DFT results

At the r²SCAN ΔSCF on r²SCAN+rVV10 geometries level, a C atom (bonded to 3 H and C; one of 3 alike) of intact adsorbed dicobalt hexacarbonyl tert-butylacetylene on bare monoclinic HfO2(-111) (coverage 0.76 per nm²) (remark: not checked against measurements; at best metastable, as a reacted form is lower) shows a core-level C 1s binding-energy shift (relative to C bonded to 3 H and C in gaseous CCTBA) of -0.98 eV, an initial-state part of the C 1s shift (relative to C bonded to 3 H and C in gaseous CCTBA) of -0.27 eV and a final-state (screening) part of the C 1s shift (relative to C bonded to 3 H and C in gaseous CCTBA) of -0.71 eV.
According to PBEsol ΔSCF on r²SCAN+rVV10 geometries, a C atom (in C16H41HfN4; bonded to 2 H, N and C; C-N 1.45 Å, C-C 1.52 Å; one of 5 alike) of reacted Hf(NEt2)4 (turned into C16H41HfN4 (with H from the slab, on O)) on amorphous SiO₂ surface with OH at an areal density of 4.1 nm⁻² (coverage = 0.34/nm2) (remark: not checked against measurements; one small patch, and a learned potential made the glass; the surface is metastable, as it has a lower form; other products may be lower) has a core-level C 1s binding-energy shift (relative to C bonded to 2 H, N and C in gaseous Hf(NEt2)4, a mean over 8 such atoms) of -0.06 eV.